Calculated properties

C<sub>2</sub>H<sub>6</sub>CdCl<sub>2</sub>N<sub>10</sub> (space group P2<sub>1</sub>/c)
functional: r2SCAN+rVV10
average Bader charge of Cd: 1.25 e
average Bader charge of C: 1.66 e
average Bader charge of N: -0.63 e
average Bader charge of H: 0.51 e
average Bader charge of Cl: -0.68 e

CaAu<sub>12</sub> (space group I4/mmm)
functional: r2SCAN
remark: metallic, and in good metals electrons carry most of the heat
Pugh's ductility index (B/G): 6.33
v<sub>l</sub>: 3.06 km s⁻¹
speed of sound (transverse waves): 1.10 km s⁻¹
v<sub>m</sub>: 1.25 km s⁻¹
Debye characteristic temperature: 140 K
minimum lattice thermal conductivity κ<sub>min</sub>: 0.41 W/(m·K)